DFT results

Calculations on ZrAsSe in Immm, orthorhombic with r2SCAN yield an abs. cross section per particle volume (small sphere in water, 400–700 nm) of 9.8 μm²/μm³ and an abs. cross section per particle volume (small sphere in water, 700–1350 nm) of 5.3 μm²/μm³.
With r2SCAN, we obtain for Y<sub>3</sub>NbPt<sub>12</sub> in P4/mmm, tetragonal an abs. cross section per particle volume (small sphere in water, 400–700 nm) of 8.0 μm²/μm³ and an abs. cross section per particle volume (small sphere in water, 700–1350 nm) of 2.9 μm²/μm³.
With r2SCAN, we obtain for Y<sub>2</sub>Pd<sub>2</sub>Pb in P4/mbm, tetragonal an abs. cross section per particle volume (small sphere in water, 400–700 nm) of 16 μm²/μm³ and an abs. cross section per particle volume (small sphere in water, 700–1350 nm) of 6.3 μm²/μm³.
Calculations on Y<sub>6</sub>Ag<sub>5</sub>Bi in Immm, orthorhombic with r2SCAN yield an abs. cross section per particle volume (small sphere in water, 400–700 nm) of 22 μm²/μm³ and an abs. cross section per particle volume (small sphere in water, 700–1350 nm) of 7.9 μm²/μm³.
With r2SCAN, we obtain for Ir5Al6 in Immm an abs. cross section per particle volume (small sphere in water, 400–700 nm) of 17 μm²/μm³ and an abs. cross section per particle volume (small sphere in water, 700–1350 nm) of 7.0 μm²/μm³.
With r2SCAN, we obtain for Zr<sub>3</sub>Rh<sub>2</sub> in P4/mmm, tetragonal an abs. cross section per particle volume (small sphere in water, 400–700 nm) of 18 μm²/μm³ and an abs. cross section per particle volume (small sphere in water, 700–1350 nm) of 4.4 μm²/μm³.
Calculations on Sr<sub>5</sub>Ir<sub>2</sub>Ga<sub>5</sub> in C2/m, monoclinic with r2SCAN yield an abs. cross section per particle volume (small sphere in water, 400–700 nm) of 29 μm²/μm³ and an abs. cross section per particle volume (small sphere in water, 700–1350 nm) of 7.5 μm²/μm³.
Calculations on Mg3Pt2Zn2 in C2/m with r2SCAN yield an abs. cross section per particle volume (small sphere in water, 400–700 nm) of 32 μm²/μm³ and an abs. cross section per particle volume (small sphere in water, 700–1350 nm) of 2.2 μm²/μm³.
With r2SCAN+rVV10, we obtain for Pt<sub>2</sub>Te in Cmcm, orthorhombic an abs. cross section per particle volume (small sphere in water, 400–700 nm) of 15 μm²/μm³ and an abs. cross section per particle volume (small sphere in water, 700–1350 nm) of 4.4 μm²/μm³.
Calculations on Sc<sub>3</sub>Au<sub>2</sub>Zn<sub>2</sub> in Cmmm, orthorhombic with r2SCAN yield an abs. cross section per particle volume (small sphere in water, 400–700 nm) of 28 μm²/μm³ and an abs. cross section per particle volume (small sphere in water, 700–1350 nm) of 6.0 μm²/μm³.
Calculations on SrLaCu<sub>2</sub>Si<sub>2</sub> in P-3m1, trigonal with r2SCAN yield an abs. cross section per particle volume (small sphere in water, 400–700 nm) of 23 μm²/μm³ and an abs. cross section per particle volume (small sphere in water, 700–1350 nm) of 6.0 μm²/μm³.
Calculations on Ta<sub>3</sub>Mo<sub>13</sub> in Amm2, orthorhombic with r2SCAN yield an abs. cross section per particle volume (small sphere in water, 400–700 nm) of 9.9 μm²/μm³ and an abs. cross section per particle volume (small sphere in water, 700–1350 nm) of 3.9 μm²/μm³.
Calculations on MoRhIr<sub>6</sub> in P-6m2, hexagonal with r2SCAN yield an abs. cross section per particle volume (small sphere in water, 400–700 nm) of 7.8 μm²/μm³ and an abs. cross section per particle volume (small sphere in water, 700–1350 nm) of 3.0 μm²/μm³.
With r2SCAN, we obtain for YAg<sub>3</sub>Al<sub>2</sub> in Cmcm, orthorhombic an abs. cross section per particle volume (small sphere in water, 400–700 nm) of 18 μm²/μm³ and an abs. cross section per particle volume (small sphere in water, 700–1350 nm) of 5.3 μm²/μm³.
Calculations on DyRh2B2C in I4/mmm, no. 139 with r2SCAN yield an abs. cross section per particle volume (small sphere in water, 400–700 nm) of 16 μm²/μm³ and an abs. cross section per particle volume (small sphere in water, 700–1350 nm) of 6.6 μm²/μm³.
With r2SCAN+rVV10, we obtain for Ba2Pt in R-3m an abs. cross section per particle volume (small sphere in water, 400–700 nm) of 30 μm²/μm³ and an abs. cross section per particle volume (small sphere in water, 700–1350 nm) of 12 μm²/μm³.
With r2SCAN, we obtain for ordered Sr<sub>0.2</sub>Ca<sub>0.8</sub>Zn in P4/mmm, tetragonal an abs. cross section per particle volume (small sphere in water, 400–700 nm) of 33 μm²/μm³ and an abs. cross section per particle volume (small sphere in water, 700–1350 nm) of 7.4 μm²/μm³.
With r2SCAN, we obtain for YPd<sub>4</sub>Ga<sub>2</sub> in P4<sub>2</sub>/mnm, tetragonal an abs. cross section per particle volume (small sphere in water, 400–700 nm) of 19 μm²/μm³ and an abs. cross section per particle volume (small sphere in water, 700–1350 nm) of 5.1 μm²/μm³.
With r2SCAN+rVV10, we obtain for AuAsTe<sub>2</sub> in P4/mmm, tetragonal an abs. cross section per particle volume (small sphere in water, 400–700 nm) of 9.9 μm²/μm³ and an abs. cross section per particle volume (small sphere in water, 700–1350 nm) of 1.0 μm²/μm³.
With r2SCAN, we obtain for ordered Mg<sub>0.5</sub>Zn<sub>0.5</sub>Au in Fm-3m, cubic an abs. cross section per particle volume (small sphere in water, 400–700 nm) of 9.0 μm²/μm³ and an abs. cross section per particle volume (small sphere in water, 700–1350 nm) of 2.4 μm²/μm³.
With r2SCAN, we obtain for Y<sub>3</sub>ScNi<sub>8</sub> in R3m, rhombohedral an abs. cross section per particle volume (small sphere in water, 400–700 nm) of 16 μm²/μm³ and an abs. cross section per particle volume (small sphere in water, 700–1350 nm) of 3.9 μm²/μm³.
Calculations on BaSrAu2Bi2 in P-3m1 with r2SCAN+rVV10 yield an abs. cross section per particle volume (small sphere in water, 400–700 nm) of 15 μm²/μm³ and an abs. cross section per particle volume (small sphere in water, 700–1350 nm) of 2.5 μm²/μm³.
Calculations on NbFeRu<sub>2</sub> in Fm-3m, cubic with r2SCAN yield an abs. cross section per particle volume (small sphere in water, 400–700 nm) of 7.0 μm²/μm³ and an abs. cross section per particle volume (small sphere in water, 700–1350 nm) of 3.1 μm²/μm³.
With r2SCAN, we obtain for Nb<sub>12</sub>InSb<sub>3</sub> in Pmmm, orthorhombic an abs. cross section per particle volume (small sphere in water, 400–700 nm) of 10 μm²/μm³ and an abs. cross section per particle volume (small sphere in water, 700–1350 nm) of 3.9 μm²/μm³.